First-principles data

crystal & symmetry & system & theory & remark & energy of substitution [eV] \\
\hline
Ba1 Ca1 S3 Zn1 & No. 63 & Hg dopant on a Zn site, 1 out of 6 & r2SCAN & - & 1.58 \\
Al4 Bi2 O9 & No. 55 & H dopant on an O site (site 3 of 4), 1 out of 18 & MACE-MPA-0 (machine-learned potential) & - & 5.03 \\
Ga3 Rh2 Sr2 & No. 12 & Ru dopant on a Rh site, 1 out of 8 & PBEsol & - & 1.10 \\
Ga3 In2 Sb5 & No. 22 & S dopant on a Sb site (next to 4 Ga and 2 Sb), 1 out of 15 & AM05 & doubtful: it includes the strain energy of another functional's geometry & -0.40 \\
C2 N1 Se3 Zr6 & No. 12 & I dopant on a Se site (site 1 of 2), 1 out of 9 & MACE-MPA-0 (machine-learned potential) & - & 2.45 \\
P1 Pd4 Si1 & No. 70 & Pb dopant on a Si site, 1 out of 4 & MACE-MPA-0 (machine-learned potential) & - & 1.55 \\
AgTeO3 & P21/m & Bi substituting for Te (6-fold site), 1 in 8 & PBEsol & - & 1.16 \\
Fe1 Ir6 Pt1 & No. 123 & Ag dopant on an Ir site (next to 2 Fe, 8 Ir and 2 Pt), 1 out of 24 & r2SCAN & - & 0.95 \\
C2 Mo1 Nb2 Ta1 & No. 156 & B dopant on a C site (next to 6 Nb), 1 out of 8 & HSE06 & - & 0.56 \\
Br1 Rh1 Te1 & - & O dopant on a Br site in a sheet, 1 out of 12 & PBEsol & - & 0.98 \\
Ir1 Nb1 Zn1 & No. 189 & Li dopant on a Zn site, 1 out of 9 & LDA & doubtful: it includes the strain energy of another functional's geometry & 0.65 \\
AlB2-type yttrium diboride & - & Cl dopant on a B site, 1 out of 16 & PBEsol & doubtful & 0.63 \\
TiCo2Pt & P42/mmc & Sc substituting for Ti, 1 in 8 & r2SCAN & doubtful: it includes the strain energy of another functional's geometry & 0.24 \\
Hf1 S6 Zr2 & No. 148 & Sn dopant on a Hf site, 1 out of 4 & vdW-DF & doubtful: it includes the strain energy of another functional's geometry & 4.67 \\
Ga1 Ir1 Mg1 Ni1 & No. 216 & Pd dopant on a Ni site, 1 out of 8 & r2SCAN & - & -0.69 \\
cubic BaNbO3 & - & Yb dopant on a Ba site, 1 out of 8 & PBEsol & - & 1.14 \\
monoclinic Y2O3 & C2/m & Pb substituting for Y (site 2 of 3), 1 in 12 & HSE06 & - & 8.07 \\
orpiment (diarsenic trisulfide) & - & Bi dopant on an As site (site 2 of 2), 1 out of 16 & MACE-MPA-0+D3(BJ) (machine-learned potential) & doubtful: it relaxed to a cell whose proportions differ from the given one's by over 8% & -0.39 \\
Ag2 Cd1 Se2 Si1 Te2 & No. 42 & Bi dopant on a Te site, 1 out of 8 & PET-OMAD-S (machine-learned potential) & - & 0.86 \\
Al6 Mn1 & No. 63 & Li dopant on an Al site (site 1 of 3), 1 out of 24 & rMS-RPBEl & doubtful: it includes the strain energy of another functional's geometry & 0.64 \\
strontium tellurite & No. 14 & Se dopant on a Te site, 1 out of 8 & PBEsol & - & 0.19 \\
O11 Sr1 Ta4 & No. 182 & Pb dopant on a Ta site (site 2 of 2), 1 out of 8 & r2SCAN+rVV10 & - & 9.72 \\
La3 O3 Sn1 & No. 2 & As dopant on an O site (site 3 of 3), 1 out of 12 & SevenNet-l3i5 (machine-learned potential) & - & 4.50 \\
tetragonal Cu3AsS4 & - & Na dopant on an As site, 1 out of 4 & SCAN+rVV10 & doubtful: it includes the strain energy of another functional's geometry & 0.20 \\
C1 F1 La1 N2 & No. 63 & As dopant on a N site, 1 out of 20 & PBEsol & doubtful: two programs disagree under PBEsol & 3.99 \\
Zr3Al2O & P4132 & S substituting for O, 1 in 4 & HSE06 & - & 2.15 \\
ZB gallium(III) arsenide & - & Cl dopant on an As site, 1 out of 27 & r2SCAN+rVV10 & doubtful & 1.60 \\
Cd6 S5 Se1 & No. 10 & Br dopant on a Se site, 1 out of 4 & PET-OMat-S+D3(BJ) (machine-learned potential) & - & -0.78 \\
Co7 Ge6 Hf4 & No. 229 & Sc dopant on a Hf site, 1 out of 8 & r2SCAN & - & -0.46 \\
Mo7 Nb9 & No. 221 & Hf dopant on a Mo site (site 2 of 3), 1 out of 14 & SevenNet-l3i5 (machine-learned potential) & - & 0.47 \\
bixbyite vanadium trioxide & - & Co dopant on a vanadium site (site 1 of 2), 1 out of 16 & r2SCAN+rVV10 & doubtful: it includes the strain energy of another functional's geometry & 2.91 \\
Al8 Cu3 Ru1 & No. 221 & Pd dopant on a Cu site, 1 out of 6 & PBEsol & - & -1.28 \\